Calculated properties

When lithium-site mercury (Hg$_\text{Li}$) (site 3 of 4) in CuLi$_{4}$Cl$_{5}$ (R3m) (1 out of 16) is calculated with r2SCAN, the unit-cell parameter a is 3.876 Å, the length of lattice vector c is 47.79 Å, the avg. dopant–NN distance (4 neighbors) is 2.774 Å and the volume change per atom is 2.675 %.
When BaMgSiS4 (P21/m) is calculated with HSE06, the unit-cell parameter a is 6.091 Å, the b lattice parameter is 6.828 Å and the length of lattice vector c is 8.351 Å.